DFT results

| Crystal | Symmetry | Case | Method | Result |
|---|---|---|---|---|
| rhombohedral AsSe₂TlZr₂ | No. 166 | - | r2SCAN+rVV10 | shear modulus of elasticity 34 GPa; E 88 GPa |
| YBiO2Cl2 | Pmm2 | (100) surface | DFT-r2SCAN | surface formation energy 0.7 J/m² |
| cubic Bi₂S₆Zn₃ | No. 217 | - | DFT-HSE06 | computed minimum vertical gap between the valence and conduction bands 3.31 eV; computed band-gap energy (incl. SOC) 2.87 eV |
| monoclinic C₅Ca₂Ta₃ | No. 10 | - | DFT-r2SCAN | density 8.75 g/cm^3; energy above the lowest-energy combination of other phases 129 meV atom⁻¹; E_coh 6.99 eV atom⁻¹; electronic density of states at the Fermi level N(EF) 0.26 per eV per atom |
| rhombohedral N₄Pb₃W | No. 160 | - | DFT-HSE06 | volume per atom 21 Å^3/atom |
| triclinic As₁₆CaMg₇Si₈ | No. 1 | - | DFT-HSE06 | computed band-gap energy (incl. SOC) 2.03 eV |
| tetragonal C₈KTa₈ | No. 139 | - | DFT-r2SCAN | density 12.24 g/cm^3; energy above the lowest-energy combination of other phases 99 meV atom⁻¹; E_coh 7.93 eV atom⁻¹; electronic density of states at the Fermi level N(EF) 0.31 per eV per atom |
| trigonal AlFH₃NO₆P₂ | No. 143 | - | DFT-r2SCAN | net magnetic moment μ 0.0 Bohr magnetons per atom |
| rhombohedral InScSe₂ | No. 166 | neutral selenium vacancy (VSe), selenium-rich environment | r2SCAN+rVV10 | defect formation energy 3.5 eV |
| orthorhombic BaPd₃Y₂ | No. 63 | - | DFT-r2SCAN | specific surface energy of the easiest face in its most favourable termination 0.22 J/m²; work function ϕ of the energetically favoured termination of the easiest-to-form crystal face 1.90 eV |
| Bi3Sb | R-3m | - | r2SCAN+D4 | formation energy per atom 0.0 eV atom⁻¹ |
| rhombohedral Na₂S₆Sc₅ | No. 166 | - | r2SCAN+rVV10 | density 2.99 g/cm^3; energy above the lowest-energy combination of other phases 24 meV atom⁻¹; E_coh 5.15 eV atom⁻¹; electronic density of states at the Fermi level N(EF) 0.39 per eV per atom |
| tetragonal La₂NO | No. 141 | - | r2SCAN+rVV10 | net magnetic moment μ 0.0 Bohr magnetons per atom |
| cubic Ir₂KO₁₂Sr₃Ta₂ | No. 201 | neutral oxygen vacancy (VO), oxygen-rich environment | DFT-r2SCAN | defect formation energy 4.4 eV |
| BaZrSb2 | I-42d | (001) surface | r2SCAN+rVV10 | surface formation energy 0.5 J/m² |
| orthorhombic As₂Cd₃In₃PSe₃ | No. 25 | - | DFT-r2SCAN | density 5.40 g/cm^3; energy above the lowest-energy combination of other phases 14 meV atom⁻¹; E_coh 2.82 eV atom⁻¹ |